{"formula": "Pd₃S", "sg": "Cmcm", "case": "(100) facet, 14.6 Å film", "xc": "DFT-PBEsol", "surface energy per unit area [J m⁻²]": 1.53}
{"formula": "PbCdBr2I2", "sg": "C2/m", "case": "sheet, 1 layer", "xc": "r²SCAN+D3(BJ)", "cleavage energy E_cl [J m⁻²]": 0.17}